Relaxed structures from a DFT study of Be on Si's site next to interstitial F in SiC (P63mc); 4H polytype

They can include metastable forms, forms that only their symmetry keeps from distorting, and reference structures, such as a clean host or a free molecule. Many lattices were held, and may come from another functional. Learned potentials proposed many of the starting structures, and made any amorphous part.

A supercell with the defect (1 Be, 48 C, 1 F and 47 Si atoms, charge -1), relaxed in r2SCAN:
97
Lattice="9.2337 5.3311 0 -9.2337 5.3311 0 0 5.3311 10.0772" pbc="T T T"
Si -4.62 2.671 0.002
Si -1.537 2.664 0.01
Si 1.538 2.664 0.01
Si -6.147 5.325 0.009
Si -3.071 5.337 0
Si 3.07 5.341 0.007
Si 6.148 5.326 0.009
Si -4.611 8.001 0.01
Si -1.554 7.994 0.002
Si -0.001 10.645 0.013
C -0.009 5.262 1.752
C -1.568 8.007 1.84
C 1.584 8.031 1.792
C -1.544 2.66 1.899
C 1.539 2.661 1.899
C -6.149 5.334 1.898
C -3.074 5.334 1.89
C 3.064 5.34 1.896
C 6.147 5.331 1.897
C -4.619 7.997 1.898
C 4.618 7.997 1.893
C -0.002 10.654 1.898
Be -0.005 7.116 1.987
Si -0.001 1.769 2.513
Si -4.608 4.445 2.512
Si 4.604 4.447 2.514
Si -1.497 4.47 2.479
Si 1.488 4.469 2.482
Si -6.155 7.108 2.513
Si -3.041 7.122 2.496
Si 3.033 7.135 2.489
Si 6.153 7.107 2.512
Si -1.538 9.73 2.495
Si 1.538 9.728 2.488
F 0.247 6.807 3.472
C -1.519 4.462 4.413
C 1.512 4.458 4.418
C -6.158 7.112 4.412
C -3.074 7.113 4.407
C 3.059 7.122 4.412
C 6.152 7.113 4.412
C -4.629 9.78 4.411
C -1.547 9.768 4.409
C 1.54 9.762 4.413
C 4.624 9.778 4.411
C -0.002 12.435 4.41
C 0.009 7.114 4.866
Si -3.07 5.339 5.03
Si 3.062 5.343 5.027
Si -7.701 8.002 5.03
Si -4.619 8.002 5.028
Si 4.612 8.002 5.031
Si 7.696 8.003 5.027
Si -3.086 10.666 5.028
Si -0.002 10.656 5.027
Si 3.081 10.665 5.028
Si -1.601 8.032 5.101
Si -0.006 5.262 5.194
Si 1.605 8.045 5.162
C -4.613 7.998 6.916
C 4.616 7.999 6.923
C -6.16 10.669 6.919
C -3.085 10.659 6.918
C -0.001 10.654 6.915
C 3.086 10.66 6.919
C 6.158 10.666 6.923
C -1.54 13.326 6.917
C 1.539 13.326 6.919
C -0.001 5.293 7.033
C -1.554 7.997 6.968
C 1.573 8.009 7.009
Si -6.151 8.89 7.543
Si -1.546 11.548 7.545
Si 1.544 11.547 7.545
Si -1.55 6.213 7.595
Si 1.549 6.213 7.601
Si -3.09 8.893 7.578
Si 0 8.881 7.568
Si 3.1 8.9 7.598
Si 6.154 8.887 7.551
Si -4.619 11.555 7.557
Si 4.617 11.556 7.556
Si -0.002 14.184 7.598
C -6.138 8.897 9.416
C -0.002 8.855 9.424
C 6.146 8.892 9.431
C -1.546 11.547 9.423
C 1.543 11.546 9.421
C -1.546 6.215 9.476
C 1.545 6.213 9.48
C -3.081 8.889 9.463
C 3.086 8.892 9.479
C -4.617 11.557 9.453
C 4.615 11.555 9.452
C -0.002 14.199 9.461
Si -0.002 10.632 10.033
Si 1.563 13.333 10.059

A supercell with the defect (1 Be, 48 C, 1 F and 47 Si atoms, charge -1), relaxed in HSE06:
97
Lattice="9.2337 5.3311 0 -9.2337 5.3311 0 0 5.3311 10.0772" pbc="T T T"
Si -4.621 2.671 0.002
Si -1.538 2.664 0.01
Si 1.538 2.665 0.01
Si -6.147 5.325 0.009
Si -3.071 5.337 0.001
Si 3.07 5.341 0.007
Si 6.148 5.326 0.009
Si -4.61 8 0.01
Si -1.555 7.994 0.001
Si 0 10.645 0.012
C -0.009 5.264 1.753
C -1.569 8.008 1.838
C 1.583 8.03 1.793
C -1.544 2.66 1.9
C 1.539 2.661 1.899
C -6.15 5.334 1.899
C -3.074 5.334 1.89
C 3.066 5.34 1.896
C 6.148 5.331 1.897
C -4.619 7.997 1.898
C 4.618 7.997 1.893
C -0.002 10.655 1.898
Be -0.004 7.115 1.985
Si -0.001 1.769 2.514
Si -4.609 4.445 2.513
Si 4.605 4.447 2.514
Si -1.497 4.47 2.48
Si 1.489 4.47 2.482
Si -6.155 7.108 2.514
Si -3.042 7.122 2.495
Si 3.034 7.134 2.49
Si 6.153 7.107 2.513
Si -1.539 9.731 2.495
Si 1.538 9.728 2.488
F 0.23 6.817 3.476
C -1.519 4.462 4.413
C 1.513 4.458 4.418
C -6.158 7.111 4.413
C -3.074 7.113 4.407
C 3.06 7.122 4.412
C 6.152 7.112 4.412
C -4.628 9.779 4.411
C -1.546 9.768 4.409
C 1.541 9.761 4.413
C 4.624 9.778 4.411
C -0.002 12.434 4.411
C 0.01 7.111 4.853
Si -3.07 5.339 5.03
Si 3.062 5.342 5.027
Si -7.7 8.002 5.029
Si -4.619 8.001 5.028
Si 4.612 8.001 5.031
Si 7.696 8.002 5.027
Si -3.086 10.666 5.028
Si -0.002 10.656 5.026
Si 3.082 10.665 5.028
Si -1.6 8.031 5.103
Si -0.005 5.261 5.196
Si 1.606 8.044 5.163
C -4.613 7.998 6.917
C 4.616 7.999 6.923
C -6.16 10.669 6.919
C -3.085 10.659 6.918
C -0.001 10.654 6.915
C 3.086 10.66 6.919
C 6.158 10.666 6.923
C -1.54 13.326 6.917
C 1.539 13.326 6.919
C -0.001 5.294 7.035
C -1.554 7.998 6.969
C 1.572 8.009 7.009
Si -6.151 8.89 7.542
Si -1.546 11.548 7.545
Si 1.544 11.547 7.545
Si -1.55 6.213 7.595
Si 1.549 6.213 7.601
Si -3.09 8.893 7.578
Si 0 8.881 7.568
Si 3.1 8.9 7.598
Si 6.154 8.887 7.55
Si -4.619 11.555 7.557
Si 4.617 11.556 7.556
Si -0.002 14.184 7.598
C -6.139 8.897 9.416
C -0.002 8.856 9.424
C 6.147 8.892 9.431
C -1.545 11.548 9.423
C 1.543 11.547 9.421
C -1.546 6.215 9.477
C 1.545 6.213 9.48
C -3.081 8.889 9.463
C 3.086 8.893 9.479
C -4.617 11.557 9.453
C 4.615 11.556 9.452
C -0.002 14.199 9.462
Si -0.002 10.633 10.032
Si 1.563 13.332 10.058

A supercell with the defect (1 Be, 48 C, 1 F and 47 Si atoms, charge -1), relaxed in PBEsol:
97
Lattice="9.2337 5.3311 0 -9.2337 5.3311 0 0 5.3311 10.0772" pbc="T T T"
Si -1.536 2.665 0.009
Si 1.539 2.665 0.01
Si -6.146 5.326 0.011
Si -3.069 5.339 0.004
Si 3.073 5.339 0.004
Si 6.15 5.325 0.01
Si -4.609 8.001 0.007
Si 4.613 8.001 0.007
Si 0.002 10.646 0.013
C 0.004 5.261 1.737
C -1.565 8.014 1.828
C 1.568 8.014 1.833
C -1.54 2.662 1.899
C 1.544 2.662 1.9
C -6.147 5.332 1.899
C -3.067 5.336 1.894
C 3.073 5.337 1.893
C 6.153 5.332 1.899
C -4.614 7.996 1.897
C 4.619 7.996 1.896
C 0.003 10.657 1.9
Be 0.005 7.117 1.977
Si 0.003 1.771 2.514
Si -4.603 4.446 2.514
Si 4.611 4.445 2.514
Si -1.489 4.47 2.479
Si 1.496 4.471 2.479
Si -6.151 7.108 2.514
Si -3.034 7.127 2.495
Si 3.041 7.127 2.496
Si 6.157 7.108 2.513
Si -1.534 9.731 2.495
Si 1.541 9.732 2.496
F -0.022 6.702 3.474
C -1.51 4.464 4.414
C 1.517 4.465 4.414
C -6.152 7.117 4.412
C -3.064 7.118 4.408
C 3.073 7.117 4.407
C 6.159 7.116 4.412
C -4.623 9.781 4.411
C -1.542 9.773 4.409
C 1.549 9.774 4.409
C 4.63 9.781 4.411
C 0.004 12.439 4.41
C 0.002 7.124 4.857
Si -3.062 5.342 5.028
Si 3.068 5.341 5.029
Si -7.696 8.008 5.027
Si -4.612 8.004 5.03
Si 4.618 8.004 5.029
Si 7.701 8.007 5.027
Si -3.082 10.67 5.027
Si 0.003 10.661 5.026
Si 3.088 10.67 5.028
Si -1.603 8.044 5.126
Si 1.608 8.043 5.119
Si 0.003 5.265 5.207
C -4.614 7.999 6.921
C 4.616 7.999 6.919
C -6.158 10.668 6.921
C -3.085 10.661 6.917
C 0.001 10.656 6.914
C 3.087 10.661 6.917
C 6.161 10.668 6.921
C -1.538 13.327 6.917
C 1.54 13.328 6.917
C 0.001 5.292 7.046
C -1.563 8.004 6.985
C 1.564 8.003 6.982
Si -6.153 8.889 7.549
Si 6.153 8.89 7.547
Si -1.546 11.549 7.542
Si 1.547 11.549 7.543
Si -1.549 6.216 7.598
Si 1.55 6.215 7.598
Si -3.095 8.898 7.588
Si 0 8.88 7.56
Si 3.095 8.898 7.586
Si -4.618 11.556 7.557
Si 4.619 11.556 7.557
Si 0 14.18 7.603
C -6.144 8.893 9.428
C 0.001 8.852 9.417
C 6.146 8.893 9.426
C -1.544 11.548 9.419
C 1.547 11.548 9.42
C -1.545 6.215 9.48
C 1.547 6.215 9.479
C -3.083 8.891 9.471
C 3.084 8.89 9.471
C -4.615 11.556 9.453
C 4.617 11.555 9.453
C 0.001 14.197 9.468
Si 0.002 10.632 10.017
Si -1.556 13.326 10.073
Si 1.559 13.326 10.076

A supercell with the defect (1 Be, 48 C, 1 F and 47 Si atoms, charge -1), relaxed in RPBE:
97
Lattice="9.2337 5.3311 0 -9.2337 5.3311 0 0 5.3311 10.0772" pbc="T T T"
Si -1.536 2.665 0.01
Si 1.539 2.665 0.01
Si -6.146 5.325 0.01
Si -3.069 5.339 0.003
Si 3.073 5.339 0.004
Si 6.149 5.325 0.01
Si -4.609 8.001 0.008
Si 4.613 8.001 0.007
Si 0.002 10.645 0.013
C 0.002 5.26 1.737
C -1.564 8.013 1.827
C 1.569 8.016 1.826
C -1.541 2.661 1.9
C 1.543 2.661 1.9
C -6.147 5.332 1.899
C -3.068 5.336 1.893
C 3.071 5.337 1.894
C 6.152 5.331 1.899
C -4.614 7.996 1.897
C 4.618 7.996 1.896
C 0.002 10.656 1.9
Be 0.003 7.119 1.966
Si 0.002 1.771 2.514
Si -4.604 4.446 2.513
Si 4.61 4.446 2.514
Si -1.49 4.469 2.478
Si 1.495 4.47 2.479
Si -6.151 7.108 2.514
Si -3.035 7.127 2.495
Si 3.039 7.128 2.494
Si 6.156 7.108 2.513
Si -1.535 9.73 2.494
Si 1.54 9.731 2.494
F 0.014 6.717 3.473
C -1.51 4.464 4.413
C 1.516 4.464 4.414
C -6.153 7.116 4.412
C -3.065 7.117 4.407
C 3.07 7.118 4.407
C 6.158 7.116 4.412
C -4.624 9.781 4.411
C -1.543 9.772 4.409
C 1.548 9.772 4.409
C 4.629 9.781 4.411
C 0.003 12.438 4.41
C 0.003 7.127 4.873
Si -3.063 5.341 5.028
Si 3.067 5.342 5.028
Si -7.697 8.007 5.027
Si -4.613 8.004 5.029
Si 4.617 8.003 5.029
Si 7.701 8.007 5.027
Si -3.083 10.669 5.027
Si 0.002 10.66 5.025
Si 3.087 10.669 5.027
Si -1.604 8.044 5.126
Si 1.61 8.045 5.128
Si 0.002 5.265 5.206
C -4.614 7.999 6.92
C 4.616 7.999 6.92
C -6.159 10.668 6.921
C -3.085 10.661 6.917
C 0.001 10.655 6.914
C 3.087 10.661 6.917
C 6.161 10.668 6.921
C -1.539 13.327 6.917
C 1.54 13.327 6.917
C 0 5.292 7.046
C -1.563 8.004 6.986
C 1.566 8.004 6.989
Si -6.153 8.889 7.547
Si 6.154 8.889 7.547
Si -1.546 11.549 7.542
Si 1.547 11.549 7.543
Si -1.55 6.215 7.599
Si 1.55 6.215 7.599
Si -3.095 8.898 7.588
Si 0 8.88 7.562
Si 3.097 8.898 7.589
Si -4.618 11.556 7.557
Si 4.619 11.556 7.557
Si 0 14.18 7.602
C -6.143 8.894 9.425
C 0.001 8.851 9.418
C 6.145 8.893 9.425
C -1.544 11.547 9.419
C 1.546 11.548 9.42
C -1.545 6.214 9.48
C 1.547 6.214 9.48
C -3.083 8.891 9.47
C 3.085 8.891 9.473
C -4.615 11.556 9.453
C 4.617 11.556 9.453
C 0.001 14.197 9.467
Si 0.002 10.631 10.018
Si -1.556 13.326 10.072
Si 1.56 13.328 10.072
